Computed values

wurtzite aluminium nitride, arsenic at the nitrogen position
functional: PBE0
remark: As_N can rearrange into a lower defect; at or just beyond a band edge in HSE06
(0/-) defect level above the top of the valence band: 6.11 eV
(0/-) defect level below the bottom of the conduction band: 0.21 eV

half-Heusler ZrCoBi(111) surface, terminated by Zr over Co, from the bulk band edges
functional: r2SCAN meta-GGA
E_vac − E_CBM: 2.57 eV

rhombohedral CuTi2S4(0001) surface, terminated by a half layer of Ti over Cu and 3 S
functional: r2SCAN meta-GGA
surface energy: 0.85 J m⁻²

X2-Y2SiO5 (space group C2/c), As on Si's site
functional: r²SCAN with HSE06 band edges
full width at half maximum of the emission band at room temperature for hole capture at charge -1: 0.77 eV

YAG (Y3Al5O12) (space group Ia-3d), interstitial O
functional: HSE06 hybrid DFT
(2+/+) defect level above the top of the valence band: 0.06 eV
(2+/+) defect level below the bottom of the conduction band: 6.25 eV
(+/0) defect level above the top of the valence band: 1.01 eV
(+/0) defect level below the bottom of the conduction band: 5.30 eV
(0/2-) defect level above the top of the valence band: 3.57 eV
(0/2-) defect level below the bottom of the conduction band: 2.74 eV

X1-gadolinium orthosilicate(10-1) surface, terminated by O over 2 O, from the bulk band edges
functional: HSE06 hybrid DFT
E_vac − E_CBM: 1.02 eV

MgZn2Se3 (space group Cc), F on Se's site, site 4a at 0.37 0.41 0.12
functional: r²SCAN with HSE06 band edges
full width at half maximum of the emission band at room temperature for hole capture at charge -1: 0.48 eV

tetragonal lanthanum copper oxytelluride (LaCuOTe) (space group P4/nmm), (101) face, terminated by Te over CuO, from the bulk band edges
functional: r2SCAN meta-GGA
ionisation energy: 4.41 eV

orthorhombic yttrium nickelate (YNiO3) (space group Pnma), (121) face, terminated by O over 4 O and Y
functional: r2SCAN meta-GGA
surface energy: 1.76 J m⁻²

monoclinic Ba2V2Te2O11(100) surface (space group P21/m), terminated by O (out of VO) over O, V (out of VO) and O, from the bulk band edges
functional: HSE06 hybrid DFT
E_vac − E_CBM: 4.19 eV

orthorhombic CoPd2Se2(110) surface (space group Ibam), terminated by a half layer of Pd over Se
functional: r2SCAN meta-GGA
average surface stress (f_xx + f_yy)/2 (positive in tension): 0.7 N/m

Ag2Zn2F7 (space group Fd-3m), (110) surface, ending in half a plane of F over half a plane of AgZn, half a plane of F and AgZnF3
functional: r2SCAN meta-GGA
magnetic moment within the atomic spheres of the uppermost Ag atoms: 0.14 Bohr magnetons

orthorhombic Cu2SiSeS2 (space group Imm2), vanadium at the copper position, in the growth that favours it most
functional: r²SCAN with HSE06 band edges
remark: further charges may be stable
E_form at the VBM (q = +2): 1.23 eV
E_form at the VBM (q = +1): 1.38 eV

L12 Ni3Pt (space group Pm-3m), dilute S solute
functional: r2SCAN meta-GGA
remark: it replaces Pt
solution enthalpy at the solid solubility limit: 1.51 eV
volume change: -1.8 Å³ per solute atom
impurity magnetic moment: 0.1 Bohr magnetons

tetragonal Ta4NiP(100) surface (space group P4/mcc), terminated by a half layer of P over Ta
functional: r2SCAN meta-GGA
work function Φ: 4.33 eV

C0.031Si0.969 (space group Fd-3m), random solid solution
functional: HSE06 hybrid DFT
calculated E_g (with SOC): 1.11 eV
calculated band-gap bowing: 5.26 eV

tetragonal Y2MgCu2(201) surface (space group P4/mbm), terminated by Cu over Y
functional: r2SCAN meta-GGA
surface energy: 1.12 J m⁻²

Ca2NiPtO6 (space group C2/m), (20-1) surface, ending in half a plane of Ni over 2 O
functional: r2SCAN meta-GGA
average surface stress (f_xx + f_yy)/2 (positive in tension): -1.1 N/m

SnB4O7 (space group Pmn21), Be on B's site, site 4b at 0.25 0.82 0.91, in the growth that favours it most
functional: r²SCAN with HSE06 band edges
remark: further charges may be stable
E_form at the VBM (q = 0): 1.23 eV
E_form at the VBM (q = -1): 2.24 eV

trigonal Li2PdI6 (space group P-31m)
functional: HSE06 hybrid DFT
calculated bandgap in the monolayer limit: 1.39 eV

tetragonal Y2MgFeC(110) surface (space group P4/mmm), terminated by a half layer of Y over MgFeC
functional: r2SCAN meta-GGA
work function Φ: 2.85 eV

cubic yttrium sesquioxide (space group Ia-3), indium at the yttrium position, site 8a at 0 0 0, in the growth that favours it most
functional: r²SCAN with HSE06 band edges
E_form at the VBM (q = 0): 0.37 eV
E_form at the VBM (q = -1): 5.55 eV
E_form at the VBM (q = -2): 9.99 eV

tetragonal Ho2Pd2In(100) surface (space group P4/mbm), terminated by a half layer of In over Pd
functional: r2SCAN meta-GGA
average surface stress (f_xx + f_yy)/2 (positive in tension): 0.7 N/m

CaAl2Te4 (space group P4/nbm), Te on Al's site, site 2d at 0.75 0.25 0.5
functional: r²SCAN+rVV10 with HSE06 band edges
zero-phonon line energy E_ZPL for capture of a hole by the defect with charge 0: 0.99 eV
structural relaxation energy after a defect of charge 0 captures a hole: 0.42 eV
average phonon energy for hole capture in charge state 0: 15 meV
lower-bound estimate of the Huang–Rhys parameter S for hole trapping in charge state 0: 28.3
classical activation barrier to radiationless hole capture at a centre of charge 0: 0.20 eV
luminescence peak if a centre of charge 0 captures a hole radiatively: 0.58 eV

monoclinic Mg2NbN3 (space group C2/c), nitrogen vacancy, site 8f at 0.16 0.43 0.07
functional: HSE06 hybrid DFT
remark: further charges may be stable
(3+/2+) defect level above the top of the valence band: 0.40 eV
(3+/2+) defect level below the bottom of the conduction band: 1.90 eV
(2+/+) defect level above the top of the valence band: 0.90 eV
(2+/+) defect level below the bottom of the conduction band: 1.41 eV

monoclinic Cu2MgSiTe3S (space group Cm), cobalt at the magnesium position
functional: r²SCAN+rVV10 with HSE06 band edges
full width at half maximum of the emission band at room temperature for hole capture at charge -1: 0.21 eV

orthorhombic Ba4PtTi2O10(100) surface (space group Cmce), terminated by a half layer of O over 2 O and Ba4PtTi2O4, from the bulk band edges
functional: HSE06 hybrid DFT
ionisation energy: 5.98 eV

rhombohedral CsNdTe2(0001) surface (space group R-3m), terminated by a half layer of Cs over Te, from the bulk band edges
functional: r²SCAN+rVV10
remark: 4f levels left out
ionisation energy: 1.86 eV

15R-zinc monosulfide (space group R3m), sulfur vacancy, site 3a at 0 0 0.58
functional: r²SCAN with HSE06 band edges
(2+/0) defect level above the top of the valence band: 1.58 eV
(2+/0) defect level below the bottom of the conduction band: 1.84 eV
(0/-) defect level above the top of the valence band: 2.97 eV
(0/-) defect level below the bottom of the conduction band: 0.45 eV
(-/2-) defect level above the top of the valence band: 2.98 eV
(-/2-) defect level below the bottom of the conduction band: 0.44 eV

hexagonal SrCaP2 (space group P-62m), oxygen at the phosphorus position, site 2e at 0 0 0.19, in the growth that favours it most
functional: r²SCAN+rVV10 with HSE06 band edges
E_form at the VBM (q = +1): 2.70 eV
E_form at the VBM (q = 0): 2.17 eV
E_form at the VBM (q = -1): 2.24 eV

Mn2Ga5 (space group P4/mbm), (110) surface, ending in MnGa2 over 2 Ga
functional: r2SCAN meta-GGA
average surface stress (f_xx + f_yy)/2 (positive in tension): 0.9 N/m

orthorhombic dizinc stannate (Zn2SnO4) (space group Cmmm), (110) face, terminated by Zn over O
functional: r2SCAN meta-GGA
average surface stress (f_xx + f_yy)/2 (positive in tension): 0.4 N/m